DFT results

An As_P^{0} center in As2 B1 In2 P1 in No. 44 (30-atom supercell, elemental reference states) was studied in r2SCAN, where its formation energy E_f equals -0.01 eV. Within SevenNet-l3i5 (machine-learned potential), a Sn_Ga^{0} center (4-fold site) in Ba5 Ga5 Sn1 in No. 187 (33-atom supercell, elemental reference states) is found to have a formation energy E_f of -0.03 eV. Within HSE06, a neutral Y vacancy in YCu3Ga2 in Cmmm (36-atom cell, from the pure elements) (remark: doubtful: it includes the strain energy of another functional's geometry) is found to have a formation energy E_f of 3.90 eV. Within SevenNet-l3i5 (machine-learned potential), an Ag_i^{0} center in Ag8 Pd1 in No. 139 (Pd-rich case, periodic cell with 27 atoms) (remark: doubtful: the cell, or its vacuum, may be too small for this result) is found to have a formation energy E_f of 4.08 eV. A N_i^{0} center in Ca1 Sr3 Zn2 in No. 123 (24-atom supercell, elemental reference states) was studied in BLYP (remark: doubtful: it includes the strain energy of another functional's geometry), where its formation energy E_f equals -2.67 eV. A V_Y^{0} center in Al4 Mg1 Pd3 Y2 in No. 115 (40-atom supercell, elemental reference states) was studied in HSE06 (remark: doubtful: it includes the strain energy of another functional's geometry), where its formation energy E_f equals 3.86 eV. Within r2SCAN, a V_Se^{0} center in Hg1 Se2 Tl2 in No. 14 (30-atom supercell, elemental reference states) is found to have a formation energy E_f of 1.08 eV. A V_W^{0} center (site 1 of 4) in N3 Ta1 W2 in No. 156 (48-atom supercell, elemental reference states) was studied in PBEsol, where its formation energy E_f equals 0.83 eV. Within HSE06, a neutral Al vacancy (site 4 of 4) in In2GaAl4P7 in Cm (28-atom cell, from the pure elements) (remark: doubtful: it includes the strain energy of another functional's geometry) is found to have a formation energy E_f of 6.05 eV. A V_Mo^{0} center in Cr4 Ir1 Mo1 in No. 216 (24-atom supercell, elemental reference states) was studied in PET-OMat-S (machine-learned potential), where its formation energy E_f equals 3.13 eV. Within LDA, a V_Ir^{0} center (site 2 of 2) in Ir1 O6 Sc3 in No. 148 (40-atom supercell, elemental reference states) (remark: doubtful: it includes the strain energy of another functional's geometry) is found to have a formation energy E_f of 1.31 eV. Within optB88-vdW, a V_Rb^{0} center in C15 RbBi2 (Bi-rich case, periodic cell with 24 atoms) (remark: doubtful: it includes the strain energy of another functional's geometry) is found to have a formation energy E_f of 0.77 eV.